PBEsol run on Zr2Mo3WO16 in P1, +0.5% biaxial strain in the (001) plane finished: electron effective mass = 1.84 m0
PBEsol run on AgCd2GaS4 in Pmn2_1, orthorhombic, -1.5% biaxial strain in the (001) plane finished: harmonic mean of the directional hole effective masses = 0.371 m0, elastic strain energy = 3.635 meV atom⁻¹, avg. in-plane stress (+ = tension) = -1.561 GPa
PBEsol run on VNb2MoSi4 in Pmmm, at 12 GPa finished: volume per atom = 13.6 A^3/atom
HSE06 run on MgTiPd4 in Cmmm, orthorhombic finished: computed E_gap = 0.00 eV
HSE06 run on KCaSbCl6 in P312 finished: computed lowest direct bandgap = 4.461 eV
PBEsol run on Cs3NaNb4O12 in Im-3m finished: heat of formation = -2.44 eV per atom
MACE-MPA-0 (machine-learned potential) run on Fe5Cd in Cmmm finished: heat of formation = 0.24 eV per atom
HISS run on Cs3NbSe2Te2 in Fmm2, orthorhombic finished: computed lowest direct bandgap = 2.616 eV, harmonic mean of the directional hole effective masses = 1.379 m0